Formula & Symmetry & Method & Result \\
\hline
Sr$_{2}$Ca$_{2}$Bi$_{2}$O & #139 & DFT-r2SCAN & modulus of rigidity 32 GPa; modulus of elasticity in tension 78 GPa \\
Ti$_{6}$TaRh$_{5}$ & #123 & DFT-r2SCAN & volume 15 Å3/atom \\
SrCaCu(PO$_{4}$)$_{2}$ ($\bar{1}$11) & #2 & r2SCAN+U & specific surface energy 0.6 J/m^2 \\
magnesium hydroxyfluoride (Mg(OH)F) & #62 & DFT-r2SCAN & splitting between the lowest and next conduction bands at the conduction band minimum 2.08 eV; minimum splitting between the top two valence bands near the VBM 0.00 eV; smallest principal effective mass of holes 0.86 mₑ; energy separation between the VBM and the opposite-spin valence band edge 0.00 eV; energy separation to the next band at the valence band maximum 0.01 eV \\